DFT results

gaseous AuMe(C2H4) (name: (ethylene)(methyl)gold) was studied in ωB97M-V//ωB97X-D3(BJ), where its E(cation//cation) − E(cation//neutral) equals -0.17 eV. Within r²SCAN, an O atom (of a hydroxyl; neighbours Ga at 1.83 Å (which has 4 O), Ga at 2.07 Å (5 O); H at 0.983 Å; 0.98 Å from the defect) at interstitial H (charge +1; as a hydroxyl; nearest metals Ga at 2.3 Å, Ga at 2.6 Å, Ga at 2.6 Å, Ga at 2.7 Å and Ga at 2.9 Å) in non-crystalline In-Ga oxide of metal composition In:Ga = 1:5 (remark: such values missed their lab check; a learned potential made the glass) is found to have an electric quadrupole coupling constant C_Q of the O-17 nucleus of 7.23 MHz and a quadrupolar asymmetry of 0.61. Within r²SCAN, P42/nmc-phase HfO2 whose cation sites are 6.25% Ba and whose O sites are 3.12% vacant, the vacancies compensating the dopant (epitaxially strained to the (001) plane of the polar phase at 0% biaxial strain, in its own lowest-energy orientation, single Hf30Ba2O62 SQS) (remark: not checked against measurements; the tetragonal cell is distorted, and is tetragonal only on average) is found to have a shortest edge length of the pseudo-cubic unit cell of 5.030 angstrom, an intermediate pseudocubic lattice parameter of 5.120 angstrom and a longest pseudocubic lattice parameter of 5.295 angstrom. the dissociation of gaseous PbOF⁺ into PbO and F⁺ was studied in ωB97M-V//ωB97X-D3(BJ) (remark: not checked against measurements; unsure, as CCSD(T) disagrees; a ground state's spin is unsure), where its dissociation energy at 0 K equals 10.60 eV. Within r²SCAN with HSE06 band edges, the P interstitial (P_{i}) in alpha-Si3N4 (remark: a lower state may be missing; a further charge may be stable) is found to have a most positive stable charge state of 3 e and a lower end of the stable charge-state range of -3 e. Within r²SCAN on r²SCAN+rVV10 geometries, a Zn atom (in CH3Zn; bonded to C, and to 3 Cu of the surface) of reacted ZnMe2 (split into CH3Zn (on Cu) and CH3 (on Cu)) on clean (111) surface of copper (adsorbed at an areal density of 1.14/nm²) (remark: other products may be lower) is found to have a ground-state QTAIM charge of Zn of 0.51 e, a Bader atomic charge q(Zn) in the core-hole final state, hole charge counted of 0.78 e and a gain in QTAIM electron population of the adsorbate due to the core hole (exaggerates the charge transfer) of 0.78. Within ωB97X-D3(BJ), gaseous HfCl2⁺ (doublet, cation of: hafnium dichloride) is found to have a centre-to-ligand Hf–Cl distance of 2.238 angstrom and a θ_Cl-Hf-Cl of 111 °. Within r²SCAN+rVV10, SOCl2 adsorbed on a free monolayer of MoS2 (coverage 0.72 per nm², intact) is found to have a deformation energy of the surface of 0.00 eV, a deformation energy of the adsorbate of 0.00 eV, an adsorbate-surface interaction energy E_int at the adsorbed geometry of -0.36 eV, a nonlocal dispersion component of E_ads of -0.26 eV, an adsorption ΔZPE of 0.01 eV and a highest normal-mode wavenumber of the adsorbate in the harmonic approximation of 1263 1/cm.